Calculated properties

With PBEsol on r2SCAN+rVV10 geometries, we obtain for a free-standing (112) slab of tetragonal (P42/nmc) HfO2 with 8 cation layers (indexing cell 3.6 Å × 3.6 Å × 5.2 Å, H2O uptake of 1 per 36 Å² per side) (remark: the same calculation in r2SCAN+rVV10 missed its lab check; it may have no barrier to the lower form; only metastable) a surface energy (mean of both faces, relative to the crystal and free H2O at 0 K) of 0.6 J/m2 and an energy change from the bare film (per H2O taken up, negative if favorable) of -2.459 eV.

Calculations on a slab model of the monoclinic Hf0.5Zr0.5O2 (110) surface (P21/c, free-standing, 8 cation layers) (alternating Hf and Zr planes, 1 H2O adsorbed per 38 Å² cell on each surface) with LDA on r2SCAN+rVV10 geometries (remark: the same calculation in r2SCAN+rVV10 missed its lab check) yield a surface energy (mean of both faces, relative to the crystal and free H2O at 0 K) of 0.7 J/m2 and an energy change from the bare film (per H2O taken up, negative if favorable) of -2.182 eV.

With r2SCAN on r2SCAN+rVV10 geometries, we obtain for a slab model of the monoclinic ZrO2 (010) surface (P21/c, free-standing, 8 cation layers) (pristine surface) (remark: not checked against measurements) a surface energy (mean of both faces) of 1.4 J/m2, an energy relative to the bulk monoclinic (P21/c) phase of 294.4 meV per cation and a magnitude of the difference between its faces' vacuum levels of 0.00 eV.

Calculations on anatase TiO2 (001) (bulk I41/amd, free-standing slab, 3 cation layers) (pristine surface) with r2SCAN+rVV10 (remark: not checked against measurements) yield a surface energy (mean of both faces) of 1.4 J/m2 and a magnitude of the difference between its faces' vacuum levels of 0.00 eV.